Calculated properties

According to AM05, tetragonal VNbTi4Si4 (space group P4/m, No. 83) has a calculated bandgap of 0.00 eV. At the GGA-PBEsol level, W3MoRu2 (space group P4/mmm) shows a calculated bandgap of 0.00 eV. At the rSCAN level, Rb2AuH (space group R-3m) (on the lattice of Cs2AuH) shows a calculated bandgap of 2.51 eV. At the r²SCAN level, rhombohedral Nb5W2 (space group R-3m, No. 166) (fixed Ta2Nb5 cell) shows a calculated bandgap of 0.00 eV. At the rev-vdW-DF2 level, 3R-WS2 shows a calculated bandgap of 1.05 eV. In the lab, it shows an optical gap of 2.07 eV (3R). According to HSE06, tetragonal In5LiCa (space group P4/mmm, No. 123) has a calculated bandgap of 0.00 eV. At the evGW0@r²SCAN level, orthorhombic AlGa2ScN4 (space group Cmmm, No. 65) (biaxial ε_∥ = +3%, (010) plane) shows a calculated bandgap of 1.36 eV. According to r²SCAN-L, Ta3B4 (space group Immm) has a calculated bandgap of 0.00 eV. At the r²SCAN-L level, monoclinic Sn4HgCd3S4 (space group Cm, No. 8) (+2% [001] uniaxial strain) shows a calculated bandgap of 0.00 eV. At the evGW0@r²SCAN level, cubic IrTaSi (space group F-43m, No. 216) (biaxial ε_∥ = -0.75%, (001) plane) shows a calculated bandgap of 1.12 eV. According to HSE12s, trigonal Hf3TeSe5 (space group P31m, No. 157) has a calculated bandgap of 0.93 eV. According to HSE06, tetragonal Sn2AlMgBa (space group I-4m2, No. 119) has a calculated bandgap of 0.00 eV. According to HSE12+SOC, trigonal Zr2S (space group P-3m1, No. 164) has a calculated bandgap of 0.00 eV. According to r²SCAN, tetragonal AuHfTi (space group P4/nmm, No. 129) has a calculated bandgap of 0.00 eV. At the vdW-DF-C09 level, monoclinic SnHf2S4TeSe (space group Cm, No. 8) shows a calculated bandgap of 0.00 eV. According to HSE06, cubic ZrSr6O8 (space group Fm-3m, No. 225) has a calculated bandgap of 5.27 eV. According to PBEsol+SOC, tetragonal CuTa3 (space group P4/mmm, No. 123) has a calculated bandgap of 0.00 eV. At the HSE06 level, tetragonal SnCa3Se4 (space group P4/mmm, No. 123) shows a calculated bandgap of 0.73 eV. At the HSE06 level, orthorhombic Al5AgMoNb (space group Pmm2, No. 25) shows a calculated bandgap of 0.00 eV. According to r²SCAN50, tetragonal SnHgAg2Te4 (space group I-42m, No. 121) has a calculated bandgap of 2.51 eV. According to HSE06, LN-type SnZnO3 (+3% [1-100] uniaxial strain) has a calculated bandgap of 2.99 eV. Experimentally, unstrained SnZnO3 (R3c) has a band gap of 3.4 eV. At the LDA level, tetragonal IrRuLaB2 (space group I-4m2, No. 119) shows a calculated bandgap of 0.00 eV. At the HSE06 level, triclinic Zn2LiNa3Ge2Se8 (space group P1, No. 1) shows a calculated bandgap of 2.70 eV. According to SOGGA11, hexagonal CuLiV4C2 (space group P-6m2, No. 187) (fixed V4AuCuC2 cell) has a calculated bandgap of 0.00 eV.